DFT results

Within a search for surface states (r2SCAN), InOF (Pmn21) is found to have a semilocal-DFT surface bandgap of 1.85 eV.
Within a search for surface states (r2SCAN), Ag3PTe4 (Pmn21) (remark: may differ on a face or cut of like energy; a narrow gap among heavy atoms, without spin-orbit coupling) is found to have a semilocal-DFT surface bandgap of 0.27 eV.